First-principles data

BCu2GaS4 in #121 by PBEsol → bulk modulus B_0 106 GPa
NaInS2 in P-3m1 by PET-MAD-S 1.6 (machine-learned potential) → bulk modulus B_0 51 GPa
CuInPdTi in #216 by PBEsol → bulk modulus B_0 150 GPa
CaMnS2O8 in C2/m by PBEsol → bulk modulus B_0 56 GPa
C2GeMg3N6 in #12 by PBEsol → bulk modulus B_0 83 GPa
Co3Al2 in R-3m by MACE-MPA-0 (machine-learned potential) → bulk modulus B_0 130 GPa
Pb2SSe2Sn2Te in #6 by PET-OMAD-S (machine-learned potential) → bulk modulus B_0 38 GPa
CdHgZn2S4 in P3m1 by Stillinger-Weber (force field) → bulk modulus B_0 83 GPa